Simulation summary

| compound | space group | theory | remark | CBM effective mass [m_0] |
|---|---|---|---|---|
| PbCd₄Se₅ | Imm2 | LDA | - | 0.59 |
| Ca2HFCl2 | P-4m2 | HSE06 | - | 0.56 |
| ZnTa₂O₆ | Imm2 | r²SCAN | doubtful | 0.80 |
| Sn₂HfS₃Se₃ | P3m1 | LDA | - | 0.41 |
| Cd₃Sc₃As₃SeS₂ | Cm | r2SCAN+D3(BJ) | - | 0.25 |
| Sr₃Ca₃PbS₈ | R3̄m | r²SCAN | - | 0.30 |
| BaCa₂Bi₂ | P3̄m1 | GLLB-SC | doubtful | 0.52 |
| LuTaSe₄ | P2/c | rev-vdW-DF2 | - | 1.34 |
| Sc₄O₄IBr₃ | Cm | r2SCAN+D3(BJ)-ATM | - | 2.57 |
| BaSr5SO3Te2 | Cm | GGA-PBEsol | doubtful | 0.74 |
| Zn₄SSeTe₂ | I4̄2m | PBEsol+D3(BJ)+U | - | 0.14 |
| Cd₄Zn₂STe₅ | P3m1 | r²SCAN | - | 0.13 |